tetragonal V₇Ir (space group I4/mmm, #139) by DFT-PBEsol -> K0 229 GPa
Ta2Ag9Ni (space group P4/mmm) by SevenNet-0 (machine-learned potential) (remark: doubtful: it relaxed to a cell whose proportions differ from the given one's by over 8%) -> K0 107 GPa
trigonal PbH₂S₂ (space group P-3m1, #164) by r²SCAN+rVV10 -> K0 20 GPa
orthorhombic Hf₂ZrVN₄ (space group Pmmm, #47) by hybrid DFT (HSE06) -> K0 262 GPa